formula & space group & theory & result \\
\hline
Sc2W3O12 & Pbcn & DFT (r2SCAN) & W–O nearest-neighbor distance 1.77 Å; Sc–O nearest-neighbor distance 2.07 Å \\
MgGaAlSe4 & No. 82 & r²SCAN+rVV10 & Al–Se nearest-neighbor distance 2.40 Å; Ga–Se nearest-neighbor distance 2.41 Å; Mg–Se nearest-neighbor distance 2.57 Å \\
Ca2CuRuO6 & C2 & DFT (r2SCAN) & Ru–O nearest-neighbor distance 1.92 Å; Cu–O nearest-neighbor distance 1.97 Å; Ca–O nearest-neighbor distance 2.29 Å \\
MgSn2F6 & No. 14 & DFT (r2SCAN) & Mg–F nearest-neighbor distance 1.97 Å; Sn–F nearest-neighbor distance 2.07 Å \\
La2Sn3 & P4/mbm & DFT (r2SCAN) & first-neighbor distance r(Sn–Sn) 2.87 Å; La–Sn nearest-neighbor distance 3.25 Å \\
CuMn2Se4 & Fd-3m & DFT (r2SCAN) & Cu–Se nearest-neighbor distance 2.38 Å; Mn–Se nearest-neighbor distance 2.55 Å \\
Ag4InGa & Cmcm & DFT (r2SCAN) & first-neighbor distance r(Ga–Ga) 2.67 Å; first-neighbor distance r(Ag–Ag) 2.79 Å; In–Ga nearest-neighbor distance 2.87 Å \\
ordered SnAs0.2P0.8 & No. 71 & DFT (r2SCAN) & Sn–P nearest-neighbor distance 2.76 Å; Sn–As nearest-neighbor distance 2.79 Å \\
K2NaInH6 & No. 225 & DFT (r2SCAN) & In–H nearest-neighbor distance 1.95 Å; Na–H nearest-neighbor distance 2.25 Å; K–H nearest-neighbor distance 2.97 Å \\
Na3Er(PO4)2 & C2/m & DFT (r2SCAN) & P–O nearest-neighbor distance 1.51 Å; Er–O nearest-neighbor distance 2.22 Å; Na–O nearest-neighbor distance 2.27 Å \\
Zr4Fe2Al5 & No. 10 & DFT (r2SCAN) & first-neighbor distance r(Fe–Fe) 2.33 Å; Zr–Fe nearest-neighbor distance 2.67 Å; Fe–Al nearest-neighbor distance 2.69 Å; first-neighbor distance r(Al–Al) 2.71 Å \\
B20 FeGe & - & DFT (r2SCAN) & Fe–Ge nearest-neighbor distance 2.39 Å \\
Y3MnIn3Ge2 & No. 189 & DFT (r2SCAN) & Mn–In nearest-neighbor distance 2.79 Å; In–Ge nearest-neighbor distance 2.85 Å; Y–Mn nearest-neighbor distance 3.04 Å \\
Ti6MoCo5 & No. 65 & DFT (r2SCAN) & Ti–Co nearest-neighbor distance 2.57 Å; Ti–Mo nearest-neighbor distance 2.62 Å \\
Mg6PdIn3 & P21/m & DFT (r2SCAN) & Mg–Pd nearest-neighbor distance 2.72 Å; first-neighbor distance r(Mg–Mg) 2.94 Å; Mg–In nearest-neighbor distance 3.01 Å \\
Co2FeSi & No. 123 & DFT (r2SCAN) & Co–Si nearest-neighbor distance 2.40 Å; Co–Fe nearest-neighbor distance 2.45 Å \\